Within HSE06 hybrid DFT, monoclinic Sr2LaTaO6 [C2/m, No. 12] is found to have an average bond length from Sr to its 5 closest atoms of 2.568 Å.

Within HSE06 hybrid DFT, monoclinic Sr3In2As4 [C2/m, No. 12] is found to have an average bond length from Sr to its 5 closest atoms of 3.165 Å.